First-principles data

HSE run on wurtzite GaN (P63mc), Mn on Ga's site next to interstitial N, charge -1, spin 2, about Cs symmetry, nucleus: Ga with 4 N at 1.91 to 1.97 Å, 3.26 Å from the atom with the most spin (remark: the isotropic part lacks core polarization) finished: principal ⁶⁹Ga hyperfine value (smallest in size) = 6.00 MHz, principal ⁶⁹Ga hyperfine value (middle in size) = 6.89 MHz, principal ⁶⁹Ga hyperfine value (largest in size) = 8.48 MHz
HSE run on zinc-blende GaAs, substitutional Cr impurity at the Ga site, charge -1, spin 2, about Cs symmetry, nucleus: Ga with 4 As at 2.41 to 2.46 Å, 4.07 Å from the atom with the most spin (remark: the isotropic part lacks core polarization) finished: principal ⁶⁹Ga hyperfine value (smallest in size) = 31.0 MHz, principal ⁶⁹Ga hyperfine value (middle in size) = 31.0 MHz, principal ⁶⁹Ga hyperfine value (largest in size) = 33.5 MHz